First-principles data

| Crystal | Space group | System | Functional | Result |
|---|---|---|---|---|
| orthorhombic ScW₂B₄ | Immm | (001) facet | r2SCAN | E_surf 3.26 J/m^2 |
| Ti26Ta3Nb3N32 | R3m | - | r2SCAN | heat of formation -1.78 eV atom⁻¹ |
| Cu2NiSi | F-43m | - | r2SCAN | ρ_calc 7.96 g cm⁻³; energy relative to competing phases 76 meV atom⁻¹; cohesive energy 4.45 eV atom⁻¹; density of states at the Fermi level 0.34 per eV per atom |
| Li2Ni2Mo3O12 | P-1 | - | r²SCAN+U | incompressibility 75 GPa |